Computed values

With HISS, we obtain for amorphous SnO<sub>2</sub> containing an H_i defect (remark: a learned potential made the glass; the activation energy is too high, to judge by measurements on In-Ga-Zn oxides) a σ<sub>Em</sub>,LR over samples, from the deepest site, q = +1 of 0.22 eV.

Calculations on interstitial H in amorphous In-Ga-Zn oxide (In:Ga:Zn = 1:3:2) with HISS (remark: a learned potential made the glass; the activation energy is too high, to judge by measurements) yield a σ<sub>Em</sub>,LR over samples, from the deepest site, q = +1 of 0.15 eV.